Within PET-MAD-S 1.6 (machine-learned potential), ordered Mg0.2Hg0.8S (space group I-4, tetragonal) is found to have an elastic constant C44 of 20.94 GPa, a Poisson's ratio (Hill average) of 0.387, a longitudinal speed of sound in a polycrystal of 3.351 km/s, a transverse speed of sound in a polycrystal of 1.438 km/s and an elastic Debye temperature of 164.5 K.

Within LDA, InF3 (space group Pm-3m, cubic) (ε_biax = -3% in the (110) plane) (remark: doubtful; without LO-TO splitting) is found to have a top optical phonon of 695 cm⁻¹.

ordered Ga0.75Al0.25As (space group P-4m2, tetragonal) (ε_biax = +2% in the (001) plane, all other strains zero) was studied in PBE0+D4, where its calculated band gap equals 1.78 eV. When Ga0.75Al0.25As (alloy, F-43m) is measured, the band gap is 1.81 eV (film, 300 K, direct, reflectivity).

Within HSE06@PBE, NaAlS2 (space group I41/amd) is found to have a calculated smallest direct gap of 3.511 eV.

Within PBEsol, Ni (space group Fm-3m) is found to have a net moment of 0.67 μB per atom. Measurements on it find a saturation moment per atom of 0.604 μB (fcc, 0 K).

Within PET-MAD-S 1.6 (machine-learned potential), WMoO6 (space group P4mm) (-1% biaxial strain in the (001) plane) (remark: without LO-TO splitting) is found to have a top optical phonon of 1023 cm⁻¹.

Within PBEsol, Si3C2Ge (space group Cm) (-0.75% biaxial strain in the (001) plane) is found to have a volume of 13.1 Å³ per atom.

Within r2SCAN, Fe2Co2Ni (space group R3m, rhombohedral) (at the lattice parameters of Fe2Co2Pt) is found to have a net moment of 2.10 μB per atom.